Simulation summary

formula & system & theory & surface-ward force on the departing fragment at 14.19 fs [eV/Å] & surface-ward force on the departing fragment at 26.15 fs [eV/Å] & surface-ward force on the departing fragment at 41.77 fs [eV/Å] & surface-ward force on the departing fragment at 59.04 fs [eV/Å] & surface-ward force on the departing fragment at 77.04 fs [eV/Å] & surface-ward force on the departing fragment at 101.03 fs [eV/Å] \\
\hline
S-substituted reconstructed clean monoclinic HfO$_{2}$(001), with 2.8 S per nm² on O sites & recoil ejection of HfS from the surface, kick along the outward normal to the group HfS as a whole with ligands that it shared with its neighbours, which has 4 Hf-O, 1 Hf-S and 1 S-Hf bonds to the surface and whose Hf lies 1.16 Å below the highest atom, 1.06 nm² cell at 0 K, one trajectory after a recoil of 18.43 eV, the departing fragment being the kicked atoms with any ligands that hung on them, less any that have broken away & r2SCAN molecular dynamics & 6.15 & 5.94 & 4.90 & 3.83 & 3.56 & 4.13 \\